compound & system & functional & remark & result \\
\hline
parallel GaSe bilayer along the AbbA BccB → AbbA CaaC sliding path & +2% equibiaxial strain, bottom-up stacking notation, uppercase anions & rev-vdW-DF2 & not checked against measurements; sensitive to the choice of valence shells & binding energy between the layers 15.48 meV/Å²; energy barrier to lateral sliding of the layers 16.27 meV per unit cell; sliding barrier per area ΔE/A 1.262 meV/Å²; maximum interlayer shear stress 285 MPa \\
cubic boron nitride & Ni$_{\mathrm{B}}$ center, net magnetization 3 μB (q = 0), 2 μB (q = -1) & HISS & such values missed their lab check & Franck–Condon shift d$_{FC}$ in charge state 0, from the geometry of charge state -1 0.49 eV; Huang–Rhys S of the final charge state 0 after a vertical transition at the geometry of charge state -1 5.3; ħω_eff, charge state q = 0, along the 0/-1 configuration coordinate 77 meV; Franck–Condon shift d$_{FC}$ in charge state -1, from the geometry of charge state 0 0.50 eV; Huang–Rhys S of the final charge state -1 after a vertical transition at the geometry of charge state 0 5.4; ħω_eff, charge state q = -1, along the 0/-1 configuration coordinate 80 meV \\